Calculated properties

Within r²SCAN+rVV10, LuSBr (Pmmn, orthorhombic) is found to have an effective hole mass parallel to b of 0.42 m0, a m*_h,a of 0.69 m0 and a c-axis hole effective mass of 4.6 m0.

The 237Np Mössbauer spectrum of Na4Np3ZrS8 (R-3m, rhombohedral) was studied in r²SCAN, where its Np Mössbauer isomer shift with respect to NpAl2 equals 20 mm/s.

FeSb3(PO4)4 (Pm, monoclinic) was studied in HSE06, where its calculated direct band gap equals 1.90 eV and its calculated electronic band gap E_g with SOC included equals 1.89 eV.

Within r²SCAN, La3Ag2Si4 (C2/m) is found to have a mean net atomic charge of La from Bader analysis of 1.53 e, a mean net atomic charge of Ag from Bader analysis of -0.73 e and a mean net atomic charge of Si from Bader analysis of -0.78 e.